Computed values

Calculations on one impact of a neutral 25 eV Cl atom on fluorinated m-HfO2(-111) (18.3 F/nm²) (perpendicular incidence, path 1.14 Å from F lying 1.0 Å above the top and 1.30 Å from Hf lying 0.5 Å below the top, slab temperature 0 K, at the time of largest force on the projectile) with r2SCAN+rVV10 on r2SCAN geometries (remark: not checked against measurements; one trajectory, not a mean) yield a potential energy (relative to the slab at rest and the projectile far away) of 12.48 eV.
Calculations on the lithium–gallium complex (LiAl–GaAl) in w-aluminum nitride (in the q = -2 charge state) with r2SCAN meta-GGA yield a Bader charge of N (one atom 1.2 Å from the defect's centre) of -2.13 e, a Bader charge of N (one atom 2.1 Å from the defect's centre) of -2.22 e, a Bader charge of N (mean over 2 atoms 2.6 Å from the defect's centre) of -2.37 e, a Bader charge of Al (mean over 4 atoms 2.7 Å from the defect's centre) of 2.41 e, a Bader charge of N (mean over 2 atoms 3.1 Å from the defect's centre) of -2.23 e and a Bader charge of N (one atom 3.4 Å from the defect's centre) of -2.37 e.
Calculations on grain boundary diffusion of Cu along the Σ5 (310)[001] symmetric tilt grain boundary in fcc Ir with DFT (PBEsol) (remark: the same calculation in r2SCAN missed its lab check) yield a migration barrier of the pair of substitutional Cu and a vacancy on Ir sites (along [001]) of 1.47 eV, a migration barrier of the pair of substitutional Cu and a vacancy on Ir sites (along [1-30]) of 1.50 eV, a migration barrier of the Cu interstitial or interstitialcy (along [001]) of 1.82 eV and a migration barrier of the Cu interstitial or interstitialcy (along [1-30]) of 1.77 eV.
With r2SCAN+rVV10, we obtain for a slab model of the orthorhombic Pca21 HfO2 (010) surface (free-standing, 6 cation layers) (polar axis c, 2×1 cell, bare, 2 Gd for Hf and 1 O vacancy per 53 Å² cell, dopants in the middle layers) (remark: not checked against measurements; includes the doped film's leaving its phase) a mean change on doping in the bond vectors of cation layer 1 (counted from the face with the higher vacuum level before doping) of 0.11 Å, a mean change on doping in the bond vectors of cation layer 2 (counted from the face with the higher vacuum level before doping) of 0.35 Å, a mean change on doping in the bond vectors of cation layer 3 (counted from the face with the higher vacuum level before doping) of 0.58 Å, a mean change on doping in the bond vectors of cation layer 4 (counted from the face with the higher vacuum level before doping) of 0.45 Å, a mean change on doping in the bond vectors of cation layer 5 (counted from the face with the higher vacuum level before doping) of 0.45 Å and a mean change on doping in the bond vectors of cation layer 6 (counted from the face with the higher vacuum level before doping) of 0.27 Å.
With PBEsol on HSE06 geometries, we obtain for La on Zr's site next to Ta on Zr's site in monoclinic ZrO2 [P21/c] (charge +1, spin 1/2, about C1 symmetry, nucleus: Zr with 7 O at 2.01 to 2.38 Å, 2.22 Å from the atom with the most spin) (remark: a lower, rearranged state exists) a net spin on the atom (in its Voronoi cell) of 0.001 electrons.
With HISS, we obtain for an O dangling bond (backed by two Hf) with added H near the interface of amorphous HfO2 on monolayer WS2 (1.2 Å into the amorphous HfO2 from interface 1) (remark: one site in one model; a lower structure may be missing; not checked against measurements) a binding energy (positive if bound) relative to a free H atom (charge 0 before and after) of 5.32 eV, a binding energy (positive if bound) relative to a free H atom (Fermi level at the VBM of monolayer WS2) of 5.04 eV, a binding energy (positive if bound) relative to a free H atom (Fermi level at mid-gap of monolayer WS2) of 3.97 eV and a binding energy (positive if bound) relative to a free H atom (Fermi level at the CBM of monolayer WS2) of 2.89 eV.
With DD-r2SCAN, we obtain for the vacancy–zirconium complex (VO–ZrGa) in beta-gallium oxide [No. 12] (Ga site with 6 O neighbours at a mean 2.00 Å and O site with 3 Ga neighbours at a mean 1.87 Å, magnetic moment 0 μ_B at q = +1 and 1 μ_B at q = 0) (remark: the pair isn't bound at some charges; from an extrapolated curve; such values missed their lab check) a relaxation energy (charge 0, from the geometry of charge +1) of 1.45 eV and a Huang Rhys factor (charge 0, from the geometry of charge +1) of 48.
Calculations on AlSb (F-43m) with Be on 6.25% of the Al sites (1.1×10²¹ cm⁻³) (periodic array of neutral dopants, at the undoped r2SCAN+rVV10 lattice, no spin-orbit coupling) with TASK on r2SCAN geometries (remark: not checked against measurements) yield a Fermi level below the valence band edge (undoped host with as many holes in jellium) of 0.283 eV.
Calculations on Mg adatom on free-standing monolayer 2H-MoSe2 with HSE06 hybrid DFT (remark: not checked against measurements) yield a binding energy of the free neutral atom to the sheet (positive if bound) of 0.14 eV.
With optB88-vdW//rev-vdW-DF2, we obtain for the reaction SiH(CH3)3* → SiH(CH3)2* + CH3* on Ru(0001) precovered with 9.8 O per nm² (1.02 nm² cell) (remark: the same calculation in rev-vdW-DF2 missed its lab check on clean surfaces' barriers; the barrier may be too high, as the path starts above the reactants' lowest state; the layer rearranges into a higher form than its reference, and a lower one may exist; DFT didn't follow the whole path; the clean surface's value is doubtful) an energy of the transition state less that on the clean surface, both relative to the gas of -0.26 eV.
With ωB97X-D3(BJ), we obtain for the product complex of the gas-phase ligand exchange Rh(C2H4)2(acac) + GeH4 → RhH(C2H4)2 + GeH3OC(CH3)(CHC(CH3)(O)) (singlet; acac: acetylacetonate) an entropy at 298 K and 1 bar relative to the separated reactants of -140.5 J/(mol K) and a total Hirshfeld charge on the first reactant's atoms of -0.16 e.
Calculations on the (221) surface of TiN [Fm-3m] (unreconstructed, vicinal to Ti-ended (111), second lowest-energy edge termination in PBEsol at midway chemical potentials, whose least coordinated atom is Ti with 2 neighbours, with 0.33 fewer N atoms per period than the crystal and its terraces would have) with LDA on rescaled PBEsol geometries (remark: not checked against measurements) yield a surface energy (chemical potentials midway between the pure elements' limits) of 4.7 J/m².
With rev-vdW-DF2, we obtain for the reaction Si2Cl6* → 2 SiCl3* on Ni-terminated δ-Ni2Si(100) (axes b < a < c) precovered with 13.4 Si per nm² (lateral cell area: 1.05 nm²) (remark: not checked against measurements; the surface itself rearranges) a reaction energy (each species adsorbed separately) of -1.70 eV.
Calculations on the reaction [Sc(C6H6O7)(H2O)4]⁺(aq) ⇌ [Sc(C6H5O7)(H2O)4](aq) + H⁺(aq) (ligand, in any protonation state: citrate) with PBE0-D3(BJ)/SMD//B3LYP-D4 with 12 explicit outer waters (remark: the same calculation in ωB97M-V/SMD missed its lab check; the method's mean absolute error on like measurements is 2.2 log units) yield a pKa at 25 °C of 1.2.
With ωB97M-V/SMD//B3LYP-D4, we obtain for aqueous-phase Si–Cl bond breaking induced by the HF2⁻ ion in Si(SiH3)3–Cl (model cluster for halogen-etched silicon) (1 M etchant, 2 more waters treated explicitly, associative channel) (remark: this method missed its lab check; no saddle was found, so a constrained structure stands in for it) a Gibbs energy of the second transition state relative to the separated reactants (Si-Cl breaks, 25 °C) of -11.6 kJ/mol.
With r2SCAN-D4/SMD//B3LYP-D4, we obtain for the aqueous cleavage of the Ti-N bond of Ti(OH)3-NHTi(OH)3 (a cluster model of the oxidised surface of a nitride of Ti) by acetic acid (3 extra explicit H2O, [etchant] = 1 M, incoming ligand coordinates to the metal first) (remark: this method missed its lab check; the change with temperature is unreliable; the metal has fewer neighbors than in many solids, so may react far more easily than its film; the metal may hold too few waters; ωB97M-V's barriers on metals are below measured ones; forms with a further bridge, which can be much lower, were left out) a log10 of the Eyring rate per bond in s⁻¹ (80 °C, 1 mol/L of etchant) of 9.8.
Calculations on upward diffusion of subsurface fluorine at the Al/Co-terminated (110) facet of CoAl (F coverage 4.4 atoms/nm² (3 per cell), most weakly bound atom moving from its most stable subsurface site (depth ≤ 2.15 Å) to its most stable surface site, the rest staying adsorbed) with BEEF-vdW + harmonic transition-state theory on rescaled rev-vdW-DF2 geometries and vibrations (remark: not checked against measurements) yield a log10 of the rate constant in s⁻¹ (200 °C) of 12.9, a log10 of the rate constant in s⁻¹ (300 °C) of 12.9 and a log10 of the rate constant in s⁻¹ (400 °C) of 13.0.
Calculations on BF3/β-Si3N4(0001) (clean surface) (associative (non-dissociative) adsorption at 0.67 nm⁻²) with r2SCAN+rVV10 (remark: not checked against measurements; the surface is metastable, as it has a lower form; at best metastable, as a reacted form is lower in r2SCAN+rVV10) yield an adsorption energy (negative if bound) of -0.42 eV.
Calculations on an O atom (bonded to 2 In and 2 Ga; 3.38 Å from the defect) at an O vacancy (charge +2; the missing O was bonded to 2 In and 1 Ga; nearest metals In at 2.3 Å, Ga at 2.3 Å, In at 2.4 Å, Ga at 3.2 Å and In at 3.4 Å) in amorphous InGaO_x (In/Ga = 3/1) with LAK on r2SCAN geometries (remark: such values missed their lab check; a learned potential made the glass; includes a lasting rearrangement of the glass) yield a quadrupole coupling C_Q of ¹⁷O of 1.95 MHz.
Calculations on a bilayer of H-WSTe (Te-W-S from the bottom) on H-WSTe (S-W-Te from the bottom) in AbA CbC stacking (site order: bottom to top, uppercase = anion) with rev-vdW-DF2 (remark: not checked against measurements) yield a valence band maximum relative to the vacuum above of -5.939 eV and a conduction band minimum relative to the vacuum above of -4.818 eV.
With rev-vdW-DF2, we obtain for the band of the bend of OH bonded to Si (mixed with the Si-O stretch of OH bonded to Si; the higher in wavenumber of 2 such; one mode per cell) at the reacting site before the step O-H* + O-HfBr3* → (O)2HfBr2* + HBr (earlier: HfBr4 binds at O-H and loses Br as HBr) on a-SiO2 terminated by OH at an areal density of 4.1 nm⁻² (A_cell = 1.5 nm²) (remark: such values missed their lab check in r2SCAN+rVV10; one small patch, and a learned potential made the glass) a harmonic wavenumber of 927 cm-1.
With r2SCAN meta-GGA, we obtain for Zn2SnO4 (P4122) doped with Zr on 3.12% of the Zn sites (7.7×10²⁰ cm⁻³) (neutral dopant in a periodic supercell, site coordinated by 6 O, undoped r2SCAN lattice parameters, site symmetry 2, without SOC) (remark: not checked against measurements; another form is close in energy, and other methods may prefer it) a shift on doping of the lowest level into which the valence band edge splits of -0.256 eV, a spectral weight of the lowest level into which the valence band edge splits of 9 %, a shift on doping of the second-lowest level into which the valence band edge splits of 0.008 eV and a spectral weight of the second-lowest level into which the valence band edge splits of 78 %.
Calculations on the reaction W(CO)6 → W(CO)5* + CO* (dissociative adsorption) on clean aluminum (111) surface (lateral cell area of 1.10 nm²) with transition-state theory on r2SCAN+rVV10 (remark: this method missed its lab check on barriers) yield a log10 of the rate of crossing the barrier in s⁻¹ (from the gas at 1 Torr, per free site, 100 °C) of 0.8, a log10 of the rate of crossing the barrier in s⁻¹ (from the gas at 1 Torr, per free site, 200 °C) of 0.4, a log10 of the rate of crossing the barrier in s⁻¹ (from the gas at 1 Torr, per free site, 300 °C) of 0.2, a log10 of the rate of crossing the barrier in s⁻¹ (from the gas at 1 Torr, per free site, 400 °C) of 0.0, a log10 of the rate constant of crossing the barrier in s⁻¹ (from the adsorbed state, 100 °C) of 8.4 and a log10 of the rate constant of crossing the barrier in s⁻¹ (from the adsorbed state, 200 °C) of 8.8.
With RPBE//rev-vdW-DF2, we obtain for the reaction SiHCH3* → CH3* + SiH* on Mo/Si-terminated tetragonal MoSi2(110) an activation barrier from the adsorbed reactant of 1.15 eV.
Calculations on gaseous HfF2 (name: hafnium difluoride) with binary-encounter-Bethe (BEB) theory on G0W0 levels//ωB97X-D3(BJ) (remark: not checked against measurements; the spin-orbit correction may lower a closed shell slightly too much) yield a total electron-impact ionization cross section at 50 eV of 6.71 Å², a total electron-impact ionization cross section at 70 eV of 7.14 Å², a total electron-impact ionization cross section at 100 eV of 7.11 Å², a total electron-impact ionization cross section at 200 eV of 5.96 Å², a total electron-impact ionization cross section at 500 eV of 3.72 Å² and a total electron-impact ionization cross section at 1000 eV of 2.32 Å².
Calculations on indium-site chromium (CrIn) in zinc-blende indium phosphide [No. 216] (charge q = 0, 2S = 3, n_def = 1×10²⁰ cm⁻³) with HSE06 (partly with r2SCAN force constants) + T-matrix and Boltzmann transport (remark: the same calculation in r2SCAN missed its lab check; leaves out scattering by the defect's spin or reorientation; rough, as its electronic state depends on the k-points; rough, as an atom is too loosely held to be harmonic) yield a mean phonon-defect scattering rate from the mass change alone (0.5 THz) of 0.013 ns⁻¹, a mean phonon-defect scattering rate from the mass change alone (1 THz) of 0.25 ns⁻¹, a mean phonon-defect scattering rate from the mass change alone (1.5 THz) of 1.8 ns⁻¹, a mean phonon-defect scattering rate from the mass change alone (2 THz) of 9.9 ns⁻¹ and a mean phonon-defect scattering rate from the mass change alone (3 THz) of 57 ns⁻¹.
With r2SCAN+rVV10//rev-vdW-DF2, we obtain for Ni(acac)2 adsorbed on Al/Ni-terminated NiAl(110) precovered with 3.0 C2H5 per nm² (1.64 nm² cell, acac: acetylacetonate) (remark: the same calculation in rev-vdW-DF2 missed its lab check on clean surfaces) an adsorption energy (negative if bound) of -2.31 eV and a change in adsorption energy from the clean surface (positive if weaker) of 0.04 eV.
With RPBE ΔSCF on r2SCAN+rVV10 geometries, we obtain for an O atom (bonded to C and Ti, and to Rh of the surface; one of 3 alike) of intact adsorbed Ti(OMe)4 on bare Rh(111) (coverage 1.01 per nm²) (remark: not checked against measurements) a core-level O 1s binding-energy shift (relative to O bonded to C and Ti in gaseous Ti(OMe)4, after adding the adsorbate-free surface's work function) of -1.01 eV.
With r2SCAN-D4//ωB97X-D3(BJ), we obtain for an intermediate of the gas-phase ligand exchange Hf(CH3O)4 + SiH2Cl2 → Hf(CH3O)3Cl + SiH2ClOCH3 (singlet, with both the old and the new bonds) (remark: not checked against measurements) an enthalpy at 298 K relative to the separated reactants of -35.4 kJ/mol.
Calculations on aluminum-site silver (AgAl) in corundum (alumina) (charge +1, spin 1/2, about C1 symmetry, nucleus: O with 3 Al at 1.85 to 1.99 Å and 1 Ag at 2.12 Å, 2.12 Å from the atom with the most spin) with PBEsol on HSE06 geometries (remark: the sign means little, as η is near 1) yield a quadrupole coupling eQVzz/h of ¹⁷O of -2.80 MHz.
With ωB97M-V/SMD//B3LYP-D4, we obtain for the fifth transition state in the aqueous cleavage of the Si-Si bond of SiH2(NH2)-SiH3 (a cluster model of silicon-rich nitride) by F⁻ (3 further explicit waters, etchant at 1 mol/L, associative path; at this point: H transfer) an intrinsic atomic orbital charge on the central Si of 1.37 e and an intrinsic atomic orbital charge on the leaving Si of -0.02 e.
Calculations on wurtzite GaN alloyed with Li and P at 4.17% and 4.17% of the cation sites, respectively (stress-free, single Ga44Li2P2N48 special quasirandom structure, lowest-barrier path found without constraints for polarization reversal in 48 formula units) with DFT-LDA (remark: not checked against measurements) yield a switching barrier of 116.6 meV per formula unit.